Calculated properties

formula & space group & system & method & remark & result \\
\hline
HZO (HfZrO4) & Pc, no. 7 & La_Zr–Sr_Hf, polar orthorhombic phase, Hf and Zr in alternate (001) planes, charge 0, spin 1/2, about C1 symmetry, nucleus: Zr with 7 O at 2.11 to 2.19 Å, 2.14 Å from the atom with the most spin & DD-PBE0 on HSE06 geometries & the defect's images may have set the spin's place & ⁹¹Zr nuclear quadrupole coupling constant (NQCC) 9.92 MHz; local spin population from Voronoi analysis -0.006 electrons \\
baddeleyite (zirconium dioxide) & - & N_O–Ti_Zr, charge 0, spin 1/2, on the O site with 3 Zr at a mean 2.09 Å, about C1 symmetry, nucleus: Zr with 6 O at 2.03 to 2.28 Å and 1 N at 2.24 Å, 2.24 Å from the atom with the most spin & DD-PBE0 on HSE06 geometries & not checked against measurements; this charge is never the stable one & ⁹¹Zr nuclear quadrupole coupling constant (NQCC) -28.1 MHz \\